Computed values

Ca3 Cr2 O12 Si3 in Ia3̄d; r2SCAN+U; Ca-site V_zz: -3.46 ×10²¹ V/m²; EFG asymmetry (Ca): 0.24; magnitude of the Ca quadrupole coupling constant: 3.41 MHz; position of the highest-frequency peak in the calcium NQR spectrum: 0.727 MHz; Cr-site V_zz: 0.95 ×10²¹ V/m²; EFG asymmetry (Cr): 0.00